With r²SCAN (VASP), we obtain for oxygen on W(110), after 3 L of O2 at 350 K an adsorption energy of the last O atoms of -4.31 eV and a mean O adsorption energy of -4.26 eV. Calculations on oxygen adsorbed on Ru(0001) after dosing 1000 L O2 at 224 K with BEEF-vdW (VASP) yield an adsorption energy of the last O atoms of -1.30 eV and a mean O adsorption energy of -2.15 eV.